Simulation summary

(11$\bar{2}$0) Cd$_7$Te$_6$S surface (space group R3m, no. 160); DFT (r2SCAN); ionization potential (IP): 5.6 eV
Ba3Sc2O6 (space group I4/mmm), (001) surface; DFT (r2SCAN); ionization potential (IP): 4.0 eV
(110) GaSnTaO$_6$ surface (space group P4$_2$nm, no. 102); DFT (r2SCAN); ionization potential (IP): 7.3 eV
(001) TeSeO$_4$ surface (space group P2$_1$, no. 4); r2SCAN+rVV10; ionization potential (IP): 8.3 eV
(101) La$_2$GaN$_3$ surface (space group C2/c, no. 15); DFT (r2SCAN); ionization potential (IP): 3.4 eV
(001) CaBi$_2$O$_5$ surface (space group Pbca, no. 61); DFT (r2SCAN); ionization potential (IP): 4.7 eV
Ca3TeSeS (space group Imm2), (010) surface; r2SCAN+rVV10; ionization potential (IP): 4.5 eV
(001) FeAsO$_4$ surface (space group P$\bar{1}$, no. 2); r2SCAN+U+rVV10; ionization potential (IP): 8.0 eV